Simulation summary

Calculations on Ge–H bond oxidation in Ge(GeH3)(OH)2-H (germanium cluster model) by aqueous H2O2 (extra explicit H2O: 3, etchant: 1 mol/L, reaction type: multistep oxidation) with LC-ωPBE-D3(BJ)/SMD//B3LYP-D4 (remark: this method missed its lab check; in ωB97M-V/SMD it lies below a neighboring minimum, so is no barrier from that side) yield a Gibbs free energy of the first transition state (Ge-O bond formation and 2 H transfers) relative to the separated reactants at 25 °C of 88.8 kJ/mol.
With LC-ωPBE-D3(BJ)/SMD//B3LYP-D4, we obtain for the Sn–O bond-breaking reaction of HCl with the Sn(CH3)2(OH)-OSn(OH)2CH3 cluster (Sn-oxo photoresist model) in water (3 additional explicit water molecules, 1 M preassociated etchant, incoming ligand binds to the metal first) (remark: this method missed its lab check; the vibrations don't confirm a saddle; includes the metal's uptake of water; the metal may hold too few waters; forms with a further bridge, which can be much lower, were left out) a G_rel of the 1st TS (forming Sn–Cl bond, 25 °C, zero at separated reactants) of -23.7 kJ/mol.
Calculations on the aqueous-phase reaction SiH2(OH)-Si(SiH3)2GeH3 + HF2⁻ (Si–Si cleavage, SiGe cluster model) (3 additional explicit water molecules, 1 M etchant, associative mechanism) with PBE0-D3(BJ)/SMD//B3LYP-D4 (remark: this method missed its lab check; no saddle was found, so a constrained structure stands in for it) yield a G_rel of the 1st TS (forming Si–F bond, 25 °C, zero at separated reactants) of 59.3 kJ/mol and a ΔG‡ of TS2 (Si–Si scission, 25 °C) measured from the separated reactants of 38.9 kJ/mol.
With ωB97M-V/SMD//B3LYP-D4, we obtain for the aqueous oxidation of the Si-Si bond of SiH3-SiH3 (a cluster model of silicon) by H2O2 with HCl (extra explicit H2O: 3, etchant: 1 M and preassociated, oxidation: multistep) (remark: this method missed its lab check; the vibrations don't confirm a saddle) a G_rel of the 1st TS (forming Si–O bond, 25 °C, zero at separated reactants) of 134.4 kJ/mol.
With ωB97M-V/C-PCM//B3LYP-D4, we obtain for the aqueous cleavage of the Ge-Si bond of GeH-Si at a corner of a ten-atom cage cut from silicon and capped with H, as on a (111) face, with Si elsewhere (a cluster model of SiGe) by OH⁻ (3 further explicit waters, etchant at 1 mol/L, direct path with no adduct) (remark: this method missed its lab check) a G_rel of the first TS (Ge-O forming, Ge-Si breaking) at 25 °C, referenced to the free reactants of 129.5 kJ/mol.
Calculations on the aqueous cleavage of the In-As bond of In(OH)2(H2O)-AsH2 (a cluster model of InAs) by HF (4 further explicit waters, etchant at 1 mol/L, a path on which the metal first binds the new group) with ωB97M-V/C-PCM//B3LYP-D4 (remark: this method missed its lab check; no saddle was found, so a constrained structure stands in for it; includes the metal's uptake of water; the metal may hold too few waters) yield a G_rel of the 1st TS (forming In–F bond, 25 °C, zero at separated reactants) of 8.6 kJ/mol.
With PBE0-D3(BJ)/SMD//B3LYP-D4, we obtain for the Si(OH)3-Ge(SiH3)3 + H2O2 reaction in water (Si–Ge bond oxidation, cluster model of SiGe) (extra explicit H2O: 3, etchant: 1 mol/L, reaction type: multistep oxidation) (remark: this method missed its lab check; in ωB97M-V/SMD it lies below a neighboring minimum, so is no barrier from that side) a Gibbs energy of activation for TS1 measured from the separated reactants (Si-O formation and H transfer, 25 °C) of 66.8 kJ/mol.
With PBE0-D3(BJ)/SMD//B3LYP-D4, we obtain for the aqueous cleavage of the Ge-Ge bond of Ge(OH)2-Ge on an edge of a ten-atom cage cut from germanium and capped with H, as on a (100) face (a cluster model of germanium) by water (extra explicit H2O: 3, medium: pure water, mechanism: direct with no adduct) (remark: this method missed its lab check; no saddle was found, so a constrained structure stands in for it) a free energy of activation for step 1 (Ge-Ge bond rupture with Ge-O bond formation) relative to the separate reactants at 25 °C of 129.0 kJ/mol.
Calculations on the cleavage of the Ge-H bond of Ge(GeH3)3-H (a cluster model of germanium) by OH⁻ with N(CH3)4⁺ in aqueous solution (direct mechanism with no adduct intermediate, 3 additional explicit waters, preformed etchant complex at 1 mol/L) with LC-ωPBE-D3(BJ)/SMD//B3LYP-D4 (remark: this method missed its lab check; no saddle was found, so a constrained structure stands in for it; in ωB97M-V/SMD it lies below a neighboring minimum, so is no barrier from that side) yield a G_rel of the first TS (Ge-O forming, Ge-H breaking) at 25 °C, referenced to the free reactants of 113.1 kJ/mol.
With r2SCAN-D4/SMD//B3LYP-D4, we obtain for the aqueous cleavage of the Si-Si bond of Si(OSiH3)(SiH3)(OH)-SiH3 (a cluster model of silicon with oxygen) by F⁻ (3 additional explicit water molecules, 1 M etchant, associative mechanism) (remark: this method missed its lab check; no saddle was found, so a constrained structure stands in for it; in ωB97M-V/SMD it lies below a neighboring minimum, so is no barrier from that side) a G_rel of the 1st TS (forming Si–F bond, 25 °C, zero at separated reactants) of 20.1 kJ/mol.
Calculations on the Si-Br cleavage reaction between the HF2⁻ anion and halogen-etched silicon in aqueous media (cluster model: Si(SiH3)3-Br) (+1 explicit H2O, [etchant] = 1 M, associative route) with r2SCAN-D4/SMD//B3LYP-D4 (remark: this method missed its lab check; no saddle was found, so a constrained structure stands in for it; in ωB97M-V/SMD it lies below a neighboring minimum, so is no barrier from that side; with so few waters the separated reactants lie too high, so the etchant seems too reactive) yield a G_rel of the 1st TS (forming Si–F bond, 25 °C, zero at separated reactants) of 28.1 kJ/mol.
With LC-ωPBE-D3(BJ)/SMD//B3LYP-D4, we obtain for the breaking of the silicon–germanium bond of Si(GeH3)2(OH)-GeH3, a cluster mimicking SiGe, by the F⁻ anion with the NH4⁺ cation in water (associative reaction path, 1 M etchant as a preformed complex, 3 added explicit waters) (remark: this method missed its lab check; the vibrations don't confirm a saddle) a G_rel of the 1st TS (forming Si–F bond, 25 °C, zero at separated reactants) of 45.0 kJ/mol.
Calculations on the aqueous cleavage of the Si-N bond of SiF3-NHBH2 (a cluster model of SiBN) by F⁻ (3 further explicit waters, etchant at 1 mol/L, associative path) with LC-ωPBE-D3(BJ)/SMD//B3LYP-D4 (remark: this method missed its lab check; no saddle was found, so a constrained structure stands in for it) yield a G_rel of the 1st TS (forming Si–F bond, 25 °C, zero at separated reactants) of 25.3 kJ/mol.
With LC-ωPBE-D3(BJ)/SMD//B3LYP-D4, we obtain for the breaking of the In-P bond in a cluster model of InP, In(OH)2(H2O)-PH2, on reaction with OH⁻ in the aqueous phase (with 3 extra water molecules treated explicitly, 1 mol L⁻¹ etchant, via hydrolysis) (remark: this method missed its lab check; includes the metal's uptake of water; the metal may hold too few waters) a free energy of TS1 with respect to the isolated reactants, In-P rupture, 25 °C of 75.4 kJ/mol and a free energy of the intermediate referenced to the isolated reactants, bond broken with no new group other than water on the metal, T = 25 °C of 60.2 kJ/mol.
Calculations on the aqueous cleavage of the Zn-O bond of Zn(OH)(H2O)2-OZn(OH)(H2O)2 (a cluster model of an oxide of In, Ga, Zn or Sn, such as IGZO or ITO) by HBr (3 further explicit waters, etchant at 1 mol/L, its parts already together, a path on which the metal first binds the new group) with r2SCAN-D4/SMD//B3LYP-D4 (remark: this method missed its lab check; includes the metal's uptake of water; the metal may hold too few waters; forms with a further bridge, which can be much lower, were left out) yield a G_rel of the 1st TS (forming Zn–Br bond, 25 °C, zero at separated reactants) of -50.7 kJ/mol.
With r2SCAN-D4/SMD//B3LYP-D4, we obtain for the aqueous cleavage of the Mo-O bond of MoO2(OH)-OMoO2OH (a cluster model of MoO3) by NH3 (3 further explicit waters, etchant at 1 mol/L, a path on which the metal first binds the new group) (remark: this method missed its lab check; includes the metal's uptake of water; the metal may hold too few waters; forms with a further bridge, which can be much lower, were left out) a Gibbs energy of activation for TS1 measured from the separated reactants (Mo-N formation and H transfer, 25 °C) of 6.4 kJ/mol, a relative free energy of the pre-cleavage intermediate carrying a new non-aqua ligand on the metal (25 °C, sum of isolated reactants set to zero) of -42.0 kJ/mol and a G_rel of the product complex (25 °C, reference: infinitely separated reactants) of -19.2 kJ/mol.